DFT results

We ran r2SCAN+rVV10 on a surface F atom (bonded to Hf; 0.5 Å below the adsorbate-free surface's top heavy atom) beside intact adsorbed dicobalt hexacarbonyl tert-butylacetylene on fluorinated (-111) facet of m-HfO2 (θ_F = 18.3 nm⁻²) (0.76 nm⁻² coverage) (remark: the surface is metastable, as it has a lower form; a bond of the surface opens) and found that its F–Hf bond length is 1.91 Å.